orthorhombic AgIn2MnS2Se2 (Fmm2) | vdW-DF2 (remark: doubtful: it includes the strain energy of another functional's geometry) | mixing enthalpy with respect to I-42m MnAgIn2Se4 and I-42m MnAgIn2S4: 2.969 meV per atom
AsIrTe, (010) surface slab, thickness ≈ 12 Å, Se substituted for the outermost Te | r²SCAN | IP: 5.51 eV